{"formula": "CH3OH* → CH3O* + H* on Mo(110) already carrying 6.2 × 10¹⁴ Br adatoms/cm²", "case": "1.12 nm² surface supercell", "xc": "RPBE//rev-vdW-DF2", "remark": "any barrier to entering the layer is left out", "saddle-point energy with respect to the gaseous reactant [eV]": 0.48}